Calculated properties

compound	case	method	remark	result
the reaction MoCp(CO)2(NO)* → Mo(cyclo[CCHCHCHCH])(CO)2(NO)* + H* on Mo(110) precovered with 4.6 NH per nm²	1.75 nm² cell	RPBE//rev-vdW-DF2	the barrier may be far too high, as the path may not begin at the reactant's lowest pose	energy of the transition state relative to the gas-phase reactant -1.40 eV; energy of the transition state less that on the clean surface, both relative to the gas -0.20 eV
HCOOH* → HCOO* + H* step on the (211) facet of Rh precovered with 1.7 hfac per nm²	1.78 nm² cell, hfac: hexafluoroacetylacetonate	RPBE//rev-vdW-DF2	the layer has a lower arrangement that the search missed; the search may have missed a lower arrangement of the layer; any barrier to entering the layer is left out	energy of the transition state relative to the gas-phase reactant 0.39 eV